1. ThBaSb2 [R-3m, rhombohedral], (11-20) surface plane, film thickness 6.9 Å: MACE-MPA-0 (machine-learned potential) surface energy 0.77 J/m2
2. VMo2B2 [P4/mbm], (101) surface, 6.9 Å film: HSE06 calculated band gap 0.00 eV
3. Mo4S2Se5Te [Pm, monoclinic], Nb replacing Mo (Nb_Mo) (next to 2 S, 3 Se and 1 Te), substituted fraction x = 1/16: GAM (remark: doubtful: it includes the strain energy of another functional's geometry) substitution energy -0.28 eV
4. Ra2AuO3 [Immm], (100) surface, 7.7 Å film: HSE06 (remark: doubtful: it includes the strain energy of another functional's geometry) surface energy 0.73 J/m2
5. NiAs-type titanium monoselenide [P6_3/mmc, hexagonal], Li replacing Ti (Li_Ti), substituted fraction x = 1/18: r2SCAN lattice constant a 3.483 Å, lattice constant c 6.621 Å, mean distance from the doped site to its 6 nearest neighbours 2.591 Å, change in volume per atom 1.389 %
6. Al4Ga3N7 [C2/m, monoclinic]: HSE06 calculated widest gap near the Fermi level 3.557 eV, calculated gap between filled and empty levels 3.557 eV
7. AgF3 (silver trifluoride) [Pnma, orthorhombic]: PBEsol energy of formation -1.02 eV/atom
8. PtSnHfS6 [P312, trigonal], isolated sheet, 1 ML: r²SCAN+rVV10+SOC energy of formation -0.87 eV/atom
9. Pd2PtCo3 [P3m1, trigonal], Zn replacing Pd (Zn_Pd) (site 1 of 2), doped with 12.5% zinc: LDA density of states within about 0.4 eV of the Fermi level 1.126 states/eV per atom, spin polarisation near the Fermi level -57.50 %, net spin moment of the cell 23.48 μB, largest spin moment on one atom 1.847 μB
10. NiCuSrP2 [I-4m2, tetragonal], (100) surface plane, film thickness 10.0 Å: HSEsol calculated band gap 0.00 eV
11. NiNbBaAs2 [I-4m2, tetragonal], Sb replacing As (Sb_As), substituted fraction x = 1/10: r2SCAN density of states within about 0.4 eV of the Fermi level 0.661 states/eV per atom
12. GaCo3 [I4/mmm, tetragonal], (100) surface plane, film thickness 7.2 Å: r²SCAN+rVV10 density of states within about 0.2 eV of the Fermi level 0.511 states/eV per atom, spin polarisation near the Fermi level -34.34 %, largest spin moment on one atom 1.946 μB